DFT results

Compound, Space group, Case, Theory, Remark, 50% accumulation frequency of the lattice thermal conductivity [THz], Phonon mean free path at 50% cumulative thermal conductivity [nm]
C, Fd-3m, "Na on C's site, charge +1, 2 unpaired electrons, no free-carrier scattering, 1e20 defects/cm³, 300 K, relaxation-time approximation", PBEsol (partly with r2SCAN force constants) + T-matrix and Boltzmann transport, "the same calculation in r2SCAN missed its lab check on dopants that give free carriers; leaves out scattering by the defect's spin or reorientation; rough, as its spin state depends on the k-points; sensitive to a small gap between the defect's levels", 9.5, 250
4H-SiC, "P6_3mc, #186", "substitutional Cu impurity at the C site (Cu_C), 4H polytype, quasi-cubic C site, charge q = 0, spin moment 3 μB, defect density 1 × 10²⁰ cm⁻³, T = 300 K, within the RTA", HSE06 (partly with r2SCAN force constants) + T-matrix and Boltzmann transport, "the same calculation in r2SCAN missed its lab check; leaves out scattering by the defect's spin or reorientation; from a small supercell, whose images affect the defect strongly", 2.5, 1500
alpha-Al2O3, "R-3c, #167", "substitutional W impurity at the Al site (W_Al), neutral charge state, spin moment 3 μB, defect density 1×10²⁰ cm⁻³, within the RTA at 300 K", HSE06 (partly with r2SCAN force constants) + T-matrix and Boltzmann transport, the same calculation in r2SCAN missed its lab check; leaves out scattering by the defect's spin or reorientation; may not be converged in the phonon mesh, 5.3, 27
c-Si, -, "substitutional Li (Li_Si), charge state -1, 2 unpaired electrons, free-carrier scattering neglected, defect concentration 1 × 10²⁰ cm⁻³, T = 300 K, RTA", HSE06 (partly with r2SCAN force constants) + T-matrix and Boltzmann transport, "the same calculation in r2SCAN missed its lab check on dopants that give free carriers; leaves out scattering by the defect's spin or reorientation; rough, as its electronic state depends on the k-points; rough, as an atom is too loosely held to be harmonic", 4.1, 31
zinc-blende GaP, F-43m, "Ti on Ga's site, charge +1, no free-carrier scattering, 1e20 defects/cm³, 300 K, relaxation-time approximation", r2SCAN + T-matrix and Boltzmann transport, this method missed its lab check on dopants that give free carriers; the defect's scattering is probably a little low, 1.7, 450
BN, "F-43m, #216", "substitutional In impurity at the B site (In_B), neutral defects, 1 × 10²⁰ cm⁻³, 300 K, RTA", r2SCAN + T-matrix and Boltzmann transport, this method missed its lab check, 12, 84